Q: What does rev-vdW-DF2//r2SCAN+rVV10 give for the reaction MoF6 → MoF5* + F* at a full inhibitor layer of butylphosphonic acid (bound by BuPO3H2 + OH* → PC4H10O3* + H2O; 3.4 per nm²) on amorphous SiO2 with 4.1 OH per nm² (1.45 nm² cell) (remark: not checked against measurements; one patch of a glass that a learned potential made; the slab has a lower form)?
A: The reaction energy from the separated reactants to the adsorbed products is 0.56 eV.